According to r2SCAN+rVV10, Cu<sub>2</sub>TeI<sub>4</sub> (#87) has a hole mass (in the ab plane) of 4.5 m_e and a hole mass (along c) of 0.70 m_e.
According to r2SCAN+rVV10, C<sub>13</sub>H<sub>14</sub>BrNO<sub>4</sub> (#5) has a hole mass (along b) of 14 m_e and a hole mass (along c) of 18 m_e.
At the r2SCAN meta-GGA level, trigonal Rb3Na2CeF9 (P-3m1, no. 164) shows a hole mass (in the ab plane) of 5.5 m_e.
According to r2SCAN meta-GGA, lanthanum actinium zirconium oxide (La<sub>3</sub>AcZr<sub>4</sub>O<sub>14</sub>) (#166) has a hole mass (in the ab plane) of 2.0 m_e and a hole mass (along c) of 1.7 m_e.
At the r2SCAN meta-GGA level, LaGa3(BO3)4 (R32) shows a hole mass (in the ab plane) of 3.8 m_e and a hole mass (along c) of 19 m_e.
According to r2SCAN meta-GGA, lanthanum yttrium vanadium oxide (LaY<sub>3</sub>V<sub>4</sub>O<sub>16</sub>) (#21) has a hole mass (along b) of 3.5 m_e, a hole mass (along c) of 4.6 m_e and a hole mass (along a) of 7.3 m_e.
According to r2SCAN+rVV10, potassium beryllium arsenide (K<sub>4</sub>BeAs<sub>2</sub>) (#166) has a hole mass (in the ab plane) of 3.3 m_e and a hole mass (along c) of 21 m_e.
At the r2SCAN+rVV10 level, cesium potassium strontium chloride (CsK<sub>2</sub>Sr<sub>2</sub>Cl<sub>7</sub>) (#12) shows a hole mass (along b) of 4.3 m_e, a hole mass (at 11° from a) of 16 m_e and a hole mass (at 11° from the normal to the ab plane) of 25 m_e.